DFT results

Q: What does HSE06 on r2SCAN geometries give for an O atom (bonded to 4 In; 3.73 Å from the defect) at an O vacancy holding one H (charge +1; as H on metal; the missing O was bonded to 4 In; nearest metals In at 2.1 Å, In at 2.2 Å, In at 2.3 Å, In at 2.8 Å and In at 3.8 Å) in a-InGaZnO (In:Ga:Zn = 4:1:1) (remark: such values missed their lab check; a learned potential made the glass)?
A: The oxygen-17 quadrupolar coupling C_Q is -1.38 MHz.

Q: What does LAK on r2SCAN geometries give for an O atom (bonded to 4 Ga; to 3 Ga without the defect; 3.25 Å from the defect) at interstitial H (charge -1; as a hydroxyl; nearest metals Ga at 2.4 Å, Ga at 2.5 Å, Ga at 2.7 Å, Ga at 3.3 Å and Ga at 3.3 Å) in Ga₂O₃ with an amorphous structure (remark: such values missed their lab check; a learned potential made the glass; metals trap two of the electrons; includes a lasting rearrangement of the glass)?
A: The oxygen-17 quadrupolar coupling C_Q is 3.28 MHz.

Q: What does r2SCAN give for an O atom (neighbours Zn at 2.07 Å (which has 3 O), Zn at 2.07 Å (4 O), Zn at 2.11 Å (5 O), Zn at 2.13 Å (5 O), Zn at 2.32 Å (5 O); 2.67 Å from the defect) at an O vacancy (charge 0; the missing O was bonded to 4 Zn; nearest metals Zn at 1.4 Å, Zn at 1.6 Å, Zn at 1.7 Å, Zn at 2.3 Å and Zn at 3.1 Å) in a-In-Zn-O (cation ratio In:Zn = 1:2) (remark: such values missed their lab check; a learned potential made the glass)?
A: The oxygen-17 quadrupolar coupling C_Q is -2.19 MHz and the asymmetry parameter η of the electric field gradient tensor is 0.73.

Q: What does HSE06 on r2SCAN geometries give for an O atom (of a hydroxyl; neighbours In at 2.17 Å (which has 6 O), In at 2.40 Å (5 O), In at 2.47 Å (6 O); H at 0.972 Å; 0.97 Å from the defect) at an O vacancy holding two H (charge +2; as one H on metal and a hydroxyl; the missing O was bonded to 2 In and 1 Ga; nearest metals Ga at 1.8 Å, In at 2.3 Å, In at 2.9 Å, In at 3.7 Å and Ga at 3.7 Å) in amorphous In-Ga oxide (In:Ga = 1:1) (remark: such values missed their lab check; a learned potential made the glass)?
A: The oxygen-17 quadrupolar coupling C_Q is -5.89 MHz and the asymmetry parameter η of the electric field gradient tensor is 0.65.

Q: What does LAK on r2SCAN geometries give for an O atom (bonded to 3 Ga; 3.42 Å from the defect) at an O vacancy holding one H (charge -1; as H on metal; the missing O was bonded to 3 Ga; nearest metals Ga at 1.7 Å, Ga at 1.8 Å, Ga at 2.2 Å, In at 3.2 Å and Ga at 3.4 Å) in a-In-Ga-O (cation ratio In:Ga = 1:5) (remark: such values missed their lab check; a learned potential made the glass; metals trap two of the electrons, and in HSE06 such forms are almost never as stable as charge +1)?
A: The oxygen-17 quadrupolar coupling C_Q is 4.78 MHz.

Task: estimate the r2SCAN result for an O atom (bonded to 1 In and 2 Ga; 3.21 Å from the defect) at an O vacancy (charge +2; the missing O was bonded to 2 Ga; nearest metals Ga at 2.2 Å, Ga at 2.7 Å, Ga at 2.9 Å, In at 3.4 Å and In at 3.5 Å) in a-In-Ga-O (cation ratio In:Ga = 1:2) (remark: such values missed their lab check; a learned potential made the glass).
Answer: oxygen-17 quadrupolar coupling C_Q 5.59 MHz and asymmetry parameter η of the electric field gradient tensor 0.22

Task: estimate the HSE06 on r2SCAN geometries result for an O atom (bonded to 2 Ga and 1 Zn; 3.19 Å from the defect) at an O vacancy (charge +2; the missing O was bonded to 4 Zn; nearest metals Zn at 2.2 Å, Zn at 2.5 Å, Zn at 2.6 Å, Ga at 3.3 Å and Ga at 3.6 Å) in a-InGaZnO (In:Ga:Zn = 1:1:2) (remark: such values missed their lab check; a learned potential made the glass).
Answer: oxygen-17 quadrupolar coupling C_Q 6.32 MHz

Q: What does LAK on r2SCAN geometries give for an O atom (bonded to 2 In and 1 Ga; 2.79 Å from the defect) at interstitial H (charge +1; as a hydroxyl; nearest metals Zn at 2.4 Å, Ga at 2.4 Å, In at 2.4 Å, Zn at 2.6 Å and In at 2.7 Å) in a-InGaZnO (In:Ga:Zn = 2:1:3) (remark: such values missed their lab check; a learned potential made the glass; includes a lasting rearrangement of the glass; the sign means little, as η is near 1)?
A: The oxygen-17 quadrupolar coupling C_Q is -4.77 MHz.

Task: estimate the HSE06 on r2SCAN geometries result for an O atom (bonded to 4 In; 3.86 Å from the defect) at interstitial H (charge -1; as H on metal; nearest metals In at 1.8 Å, Ga at 1.9 Å, Ga at 2.3 Å, In at 2.6 Å and Ga at 3.7 Å) in a-InGaZnO (In:Ga:Zn = 3:2:1) (remark: such values missed their lab check; a learned potential made the glass; usually not the lowest form at this charge; includes a lasting rearrangement of the glass).
Answer: oxygen-17 quadrupolar coupling C_Q 3.18 MHz

Q: What does LAK on r2SCAN geometries give for an O atom (bonded to 2 In and 1 Ga; 2.84 Å from the defect) at an O vacancy holding one H (charge +1; as H on metal; the missing O was bonded to 2 In and 2 Ga; nearest metals Ga at 1.9 Å, In at 2.3 Å, Ga at 2.4 Å, In at 2.5 Å and Ga at 3.4 Å) in a-In-Ga-O (cation ratio In:Ga = 3:1) (remark: such values missed their lab check; a learned potential made the glass; the structure isn't a minimum in HSE06; includes a lasting rearrangement of the glass)?
A: The oxygen-17 quadrupolar coupling C_Q is 4.90 MHz.

Task: estimate the LAK on r2SCAN geometries result for an O atom (bonded to 3 In and 1 Ga; 2.83 Å from the defect) at interstitial H (charge -1; as H on metal; nearest metals In at 1.8 Å, In at 1.9 Å, In at 2.8 Å, Ga at 3.1 Å and In at 3.5 Å) in a-InGaZnO (In:Ga:Zn = 5:1:6) (remark: such values missed their lab check; a learned potential made the glass; usually not the lowest form at this charge; includes a lasting rearrangement of the glass).
Answer: oxygen-17 quadrupolar coupling C_Q -1.56 MHz

Q: What does r2SCAN give for an O atom (neighbours Zn at 2.06 Å (which has 4 O), In at 2.17 Å (5 O), In at 2.22 Å (6 O), In at 2.33 Å (5 O); 2.49 Å from the defect) at an O vacancy (charge 0; the missing O was bonded to 3 In and 1 Zn; nearest metals In at 2.1 Å, Zn at 2.1 Å, In at 2.1 Å, In at 2.4 Å and In at 3.8 Å) in a-In-Zn-O (cation ratio In:Zn = 5:1) (remark: such values missed their lab check; a learned potential made the glass; it may ionize in a larger cell)?
A: The oxygen-17 quadrupolar coupling C_Q is 4.25 MHz and the asymmetry parameter η of the electric field gradient tensor is 0.19.

Q: What does LAK on r2SCAN geometries give for an O atom (bonded to 2 In and 1 Zn; 3.63 Å from the defect) at an O vacancy holding one H (charge +1; as H on metal; the missing O was bonded to 1 In and 3 Zn; nearest metals Zn at 2.0 Å, Zn at 2.2 Å, In at 2.6 Å, Zn at 2.7 Å and Zn at 3.2 Å) in amorphous In-Zn oxide (In:Zn = 1:5) (remark: such values missed their lab check; a learned potential made the glass)?
A: The oxygen-17 quadrupolar coupling C_Q is 5.34 MHz.

Task: estimate the r2SCAN result for an O atom (bonded to 2 In and 1 Zn; 2.98 Å from the defect) at two interstitial H from a split H2 (charge 0; as one H on metal and a hydroxyl; the metals nearest to either H are Zn at 1.7 Å, In at 2.1 Å, Zn at 2.5 Å, Zn at 2.5 Å and In at 2.7 Å) in amorphous InGaZnO₄ generated with a cooling rate of 270 K/ps (remark: such values missed their lab check; a learned potential made the glass).
Answer: oxygen-17 quadrupolar coupling C_Q 4.11 MHz and asymmetry parameter η of the electric field gradient tensor 0.43

Task: estimate the LAK on r2SCAN geometries result for an O atom (bonded to 4 In; 2.82 Å from the defect) at interstitial H (charge -1; as a hydroxyl; nearest metals In at 2.5 Å, In at 2.7 Å, In at 2.8 Å, In at 2.9 Å and In at 2.9 Å) in In₂O₃ with an amorphous structure (remark: such values missed their lab check; a learned potential made the glass; it may ionize in a larger cell; metals trap two of the electrons, and in HSE06 such forms are almost never as stable as charge +1; includes a lasting rearrangement of the glass).
Answer: oxygen-17 quadrupolar coupling C_Q -1.57 MHz

Task: estimate the LAK on r2SCAN geometries result for an O atom (bonded to 2 Ga and 1 Zn; 2.22 Å from the defect) at an O vacancy holding two H (charge 0; as two H on metals; the missing O was bonded to 3 Ga; nearest metals Ga at 1.7 Å, Ga at 1.9 Å, Ga at 2.1 Å, Zn at 2.9 Å and Ga at 3.0 Å) in a-Ga-Zn-O (cation ratio Ga:Zn = 5:1) (remark: such values missed their lab check; a learned potential made the glass).
Answer: oxygen-17 quadrupolar coupling C_Q 4.20 MHz

Task: estimate the LAK on r2SCAN geometries result for an O atom (bonded to 1 In and 2 Ga; to 1 In, 1 Ga and 1 Zn without the defect; 3.44 Å from the defect) at interstitial H (charge -1; as a hydroxyl; nearest metals Zn at 2.4 Å, Ga at 2.5 Å, Zn at 2.6 Å, Ga at 2.6 Å and In at 3.1 Å) in a-InGaZnO (In:Ga:Zn = 1:4:1) (remark: such values missed their lab check; a learned potential made the glass; metals trap two of the electrons, and in HSE06 such forms are almost never as stable as charge +1; includes a lasting rearrangement of the glass).
Answer: oxygen-17 quadrupolar coupling C_Q 5.70 MHz

Q: What does r2SCAN give for an O atom (bonded to 1 In, 1 Ga and 2 Zn at 1.84 to 2.19 Å) in a-InGaZnO (In:Ga:Zn = 2:3:1) (defect-free, melt-quenched sample 7) (remark: such values missed their lab check; a learned potential made the glass)?
A: The oxygen-17 quadrupolar coupling C_Q is -4.90 MHz and the asymmetry parameter η of the electric field gradient tensor is 0.33.

Task: estimate the r2SCAN result for an O atom (bonded to 2 Ga and 2 Zn; 3.78 Å from the defect) at an O vacancy (charge 0; the missing O was bonded to 2 Ga and 1 Zn; nearest metals Ga at 1.2 Å, Ga at 1.6 Å, Zn at 2.1 Å, Zn at 2.8 Å and Ga at 3.2 Å) in a-Ga-Zn-O (cation ratio Ga:Zn = 1:1) (remark: such values missed their lab check; a learned potential made the glass).
Answer: oxygen-17 quadrupolar coupling C_Q 2.71 MHz and asymmetry parameter η of the electric field gradient tensor 0.49

Q: What does LAK on r2SCAN geometries give for an O atom (bonded to 1 In and 3 Zn; 3.13 Å from the defect) at interstitial H (charge +1; as a hydroxyl; nearest metals Zn at 2.4 Å, Zn at 2.4 Å, Zn at 2.5 Å, Zn at 2.5 Å and In at 3.0 Å) in amorphous In-Zn oxide (In:Zn = 1:3) (remark: such values missed their lab check; a learned potential made the glass; includes a lasting rearrangement of the glass)?
A: The oxygen-17 quadrupolar coupling C_Q is -1.46 MHz.

Task: estimate the HSE06 on r2SCAN geometries result for an O atom (bonded to 2 In and 2 Zn; 3.08 Å from the defect) at interstitial H (charge -1; as H on metal; nearest metals Zn at 1.7 Å, In at 1.9 Å, In at 2.2 Å, In at 2.8 Å and In at 3.2 Å) in a-InGaZnO (In:Ga:Zn = 3:1:2) (remark: such values missed their lab check; a learned potential made the glass; usually not the lowest form at this charge).
Answer: oxygen-17 quadrupolar coupling C_Q 1.85 MHz

Q: What does LAK on r2SCAN geometries give for an O atom (bonded to 2 Ga and 1 Zn; 3.01 Å from the defect) at an O vacancy (charge +2; the missing O was bonded to 2 Ga and 1 Zn; nearest metals Ga at 2.0 Å, Zn at 2.5 Å, Zn at 3.1 Å, Ga at 3.2 Å and Zn at 3.4 Å) in a-InGaZnO (In:Ga:Zn = 1:3:6) (remark: such values missed their lab check; a learned potential made the glass; includes a lasting rearrangement of the glass)?
A: The oxygen-17 quadrupolar coupling C_Q is 4.07 MHz.

Task: estimate the LAK on r2SCAN geometries result for an O atom (bonded to 4 In; 3.20 Å from the defect) at interstitial H (charge -1; as a hydroxyl; nearest metals In at 2.5 Å, Ga at 2.6 Å, In at 2.6 Å, In at 2.7 Å and In at 3.3 Å) in a-In-Ga-O (cation ratio In:Ga = 2:1) (remark: such values missed their lab check; a learned potential made the glass; metals trap two of the electrons, and in HSE06 such forms are almost never as stable as charge +1).
Answer: oxygen-17 quadrupolar coupling C_Q 4.24 MHz

Task: estimate the HSE06 on r2SCAN geometries result for an O atom (neighbours Ga at 1.84 Å (which has 4 O), Ga at 1.88 Å (4 O), Ga at 1.92 Å (5 O); 1.85 Å from the defect) at an O vacancy (charge +2; the missing O was bonded to 2 Ga and 1 Zn; nearest metals Ga at 1.9 Å, Ga at 2.2 Å, Zn at 2.5 Å, Ga at 3.4 Å and Ga at 3.5 Å) in a-Ga-Zn-O (cation ratio Ga:Zn = 2:1) (remark: such values missed their lab check; a learned potential made the glass).
Answer: oxygen-17 quadrupolar coupling C_Q 5.64 MHz and asymmetry parameter η of the electric field gradient tensor 0.46